r2SCAN+SOC predicts that aluminum on the lead site (site 1 of 8) in Pb₈S₃Se₃Te₂ in Pm, monoclinic (1 out of 16) (remark: doubtful: it includes the strain energy of another functional's geometry) has an energy of substitution of -0.29 eV.
PET-OMAD-S (machine-learned potential) predicts that arsenic on the carbon site (site 1 of 3) in C₃Ge₃Si₅Sn in Pmm2, orthorhombic (1 out of 12) has an energy of substitution of -0.39 eV.
r2SCAN-L gives gold on the palladium site in Ni₃PdSc₄ in R3̄m, rhombohedral (1 out of 4) (remark: doubtful: it includes the strain energy of another functional's geometry) an energy of substitution of 0.27 eV.
rVV10 predicts that mercury on the gallium site in AlGaPt₂Zr₂ in P6̄m2, hexagonal (1 out of 6) (remark: doubtful: it includes the strain energy of another functional's geometry) has an energy of substitution of 1.30 eV.
LDA predicts that platinum on the silver site in AgBiCu₄ in F4̄3m, cubic (1 out of 4) (remark: doubtful) has an energy of substitution of -0.23 eV.
r²SCAN gives zinc on the gallium site (site 1 of 2) in Ga₄O₇Sr in C2/c, monoclinic (1 out of 8) an energy of substitution of 3.28 eV.
HSE gives lead on the germanium site (site 2 of 3) in CuGe₄Ni₃Y₂ in P4̄m2, tetragonal (1 out of 12) an energy of substitution of 1.69 eV.
r2SCAN+SOC predicts that lutetium on the strontium site in Cu₃O₅Sr₂ in Cmmm, orthorhombic (1 out of 8) (remark: doubtful: it includes the strain energy of another functional's geometry) has an energy of substitution of -1.92 eV.
GGA-PBEsol gives vanadium on the ruthenium site in marcasite-type N₂Ru (1 out of 8) an energy of substitution of -1.44 eV.
GGA-PBEsol gives platinum on the copper site in Al₃CuTi₂ in P3m1, trigonal (1 out of 4) an energy of substitution of -1.70 eV.
LDA predicts that Al substituting for Ag in hcp Ag in P63/mmc (1 in 36) (remark: doubtful: it includes the strain energy of another functional's geometry) has an energy of substitution of -0.89 eV.
r²SCAN gives a substitutional oxygen dopant in a sheet of P (1 out of 48) an energy of substitution of -0.54 eV.
GGA-PBEsol gives ruthenium on the iron site in Fe₂Ge₂Y in I4/mmm, tetragonal (1 out of 10) (remark: doubtful) an energy of substitution of -0.19 eV.
GGA-PBEsol gives Al substituting for Zn in SrZn2P2 in I4/mmm (1 in 10) an energy of substitution of 0.10 eV.
PET-MAD-S 1.6 (machine-learned potential) predicts that tin on the thallium site in AgFr₂I₆Tl in Fm3̄m, cubic (1 out of 4) has an energy of substitution of -0.14 eV.
r²SCAN predicts that selenium on the tellurium site (site 3 of 6) in Hg₂MgTe₃ in P3m1, trigonal (1 out of 18) has an energy of substitution of -0.22 eV.
PET-OMat-S (machine-learned potential) gives silver on the platinum site in BaPtSi₃ in I4mm, tetragonal (1 out of 5) an energy of substitution of 2.07 eV.
HSE gives Br substituting for Se (site 2 of 3) in a sheet of Hf2PtSe3Te3 (1 in 9) (remark: doubtful: it includes the strain energy of another functional's geometry) an energy of substitution of -0.19 eV.
PET-OMat-S (machine-learned potential) predicts that P substituting for S in ScInS2 in P63/mmc (1 in 16) has an energy of substitution of 1.79 eV.
TM predicts that a substitutional palladium dopant in α-Sn (1 out of 32) (remark: doubtful: it includes the strain energy of another functional's geometry) has an energy of substitution of 0.86 eV.
HSE gives Au substituting for Ni in TiNiAg in I4mm (1 in 9) an energy of substitution of 0.13 eV.
HSE gives germanium on the oxygen site (site 1 of 4) in Ba₂O₃Zn in C2/c, monoclinic (1 out of 12) an energy of substitution of 5.78 eV.
N12 gives cadmium on the zinc site in CaF₅Zn in C2/c, monoclinic (1 out of 4) (remark: doubtful: it includes the strain energy of another functional's geometry) an energy of substitution of 0.80 eV.
PET-OMat-S (machine-learned potential) predicts that lithium on the zinc site in Al₂Cu₄TiZn in P4/mmm, tetragonal (1 out of 4) has an energy of substitution of -0.41 eV.
rev-vdW-DF2 gives Au substituting for Co in Nb3Mo3CoAl in R3 (1 in 4) (remark: doubtful: it includes the strain energy of another functional's geometry) an energy of substitution of -0.21 eV.
r²SCAN gives gold on the molybdenum site in tetragonal Ge₂Mo (1 out of 16) an energy of substitution of 2.78 eV.
BEEF-vdW gives osmium on the ruthenium site in RuTa₂ in P3̄m1, trigonal (1 out of 12) an energy of substitution of -0.09 eV.
optB88-vdW gives Sn substituting for Sb in Nb2CSb in R-3m (1 in 13) (remark: doubtful: it includes the strain energy of another functional's geometry) an energy of substitution of 0.13 eV.
HSE gives thallium on the indium site in InSnZr₂ in P4/mmm, tetragonal (1 out of 8) (remark: doubtful: it includes the strain energy of another functional's geometry) an energy of substitution of 0.51 eV.
GGA-PBEsol gives zirconium on the lanthanum site (site 3 of 5) in ordered La₃In₀.₇₅Ga₀.₂₅ in P4/mmm, tetragonal (1 out of 24) an energy of substitution of 0.58 eV.
r2SCAN+D3(BJ) gives gallium on the mercury site in Ag₂GeHgSe₂Te₂ in C2, monoclinic (1 out of 4) (remark: doubtful: it includes the strain energy of another functional's geometry) an energy of substitution of -0.14 eV.
HSE gives molybdenum on the vanadium site in RuTa₆V in I4/mmm, tetragonal (1 out of 4) an energy of substitution of -0.63 eV.